{"formula": "Al32 As31 I1", "sg": "P-43m, no. 215", "xc": "r²SCANh", "net magnetic moment [μB/atom]": 0.00}
{"formula": "Ti2Ta5Mo2Hg2B16", "sg": "R-3m", "case": "(0001) surface", "xc": "the study of adsorption in HSE06 (starting from r²SCAN's structures)", "adsorption energy of O by HSE06 [eV]": 2.54}
{"formula": "Lu2 O6 W1", "sg": "P42/mnm, no. 136", "xc": "r2SCAN", "formation energy [eV/atom]": -3.21}
{"formula": "H1 S2 Sc1", "sg": "I41md, no. 109", "xc": "HSEsol", "net magnetic moment [μB/atom]": 0.00}
{"formula": "As1 Ba1 Cu4 S2(102) slab", "sg": "P4/mmm, no. 123", "xc": "the study of adsorption in HSE06+D4 (starting from r²SCAN's structures)", "adsorption energy of H by HSE06+D4 [eV]": 0.35, "adsorption energy of CH3 by HSE06+D4 [eV]": 0.87, "adsorption energy of H less that of CH3 by HSE06+D4 [eV]": -0.53}
{"formula": "B3 Os2 Ru1 Zr3", "sg": "Pmma, no. 51", "xc": "r2SCAN", "net magnetic moment [μB/atom]": 0.00}
{"formula": "Bi2 Pd2 Sr1(100) slab", "sg": "P4/nmm, no. 129", "xc": "r2SCAN", "surface energy [J/m2]": 0.62}
{"formula": "Al4 Cu5 Li1 Mg3 Se16 Zn4", "sg": "P1, no. 1", "xc": "r2SCAN", "energy above competing phases [meV/atom]": 36}
{"formula": "IrSb3", "sg": "Im-3", "xc": "r²SCAN+rVV10", "shear modulus [GPa]": 70, "Young's modulus [GPa]": 173}
{"formula": "Pt8Cu", "sg": "I4/mmm", "xc": "r2SCAN", "net magnetic moment [μB/atom]": 0.00}
{"formula": "Cu7 In3 Pt8(100) slab", "sg": "Cmmm, no. 65", "xc": "r²SCAN+rVV10", "work function [eV]": 4.80}
{"formula": "Hf2 K1 S4", "sg": "P21/m, no. 11", "xc": "PBEsol", "formation energy [eV/atom]": -1.65}
{"formula": "Ti2WNi", "sg": "Fm-3m", "case": "(111) surface, no spin", "xc": "r2SCAN", "surface energy [J/m2]": 2.65}
{"formula": "Ba7 Hg1 O28 Sr6", "sg": "P1, no. 1", "xc": "r2SCAN", "formation energy [eV/atom]": -1.93}
{"formula": "CsHf12In3Bi3", "sg": "Amm2", "xc": "r²SCAN+rVV10", "formation energy [eV/atom]": -0.19}
{"formula": "Cl36 Gd1 Li1 Pb4 Th6", "sg": "P1, no. 1", "xc": "r²SCAN+rVV10", "shear modulus [GPa]": 7, "Young's modulus [GPa]": 19}